Computed values

DFT-HSE06 run on Sc2GaP (Cmcm) finished: calculated band-gap energy = 0.00 eV
DFT-HSE06 run on Li5BiO5 (C2/m) finished: calculated band-gap energy = 3.04 eV